Calculated properties

At the r2SCAN+rVV10 level, In-doped monoclinic ZrO₂ (P21/c) with In on 6.25% of cation sites and charge-compensating vacancies on 1.56% of O sites (clamped to the polar phase's (001) plane at +2% biaxial strain, in its own lowest orientation, one quasi-random Zr30In2O63 cell) shows a mean atomic charge of In from Bader analysis of 2.00 e, a mean atomic charge of Zr from Bader analysis of 2.68 e and a mean atomic charge of O from Bader analysis of -1.34 e.